- orthorhombic strontium bismuth tantalate (space group Cmc21, orthorhombic), point defect Sb_Sr: r2SCAN with HSE06 band edges zero phonon line (electron capture at charge +3) 1.90 eV, relaxation energy (electron capture at charge +3) 1.71 eV, mean phonon energy (electron capture at charge +3) 50 meV, lower bound on the Huang Rhys factor (electron capture at charge +3) 34.0, classical barrier to nonradiative capture (electron capture at charge +3) 0.01 eV
- anatase titanium dioxide, point defect Mo_i: DFT-HSE06 (remark: a lower state may be missing; an unsure finite-size correction; this method missed its lab check on levels) zero phonon line (hole capture at charge +5) 1.85 eV, relaxation energy (hole capture at charge +5) 0.88 eV, mean phonon energy (hole capture at charge +5) 82 meV, lower bound on the Huang Rhys factor (hole capture at charge +5) 10.7, classical barrier to nonradiative capture (hole capture at charge +5) 0.26 eV, emission peak if radiative (hole capture at charge +5) 0.96 eV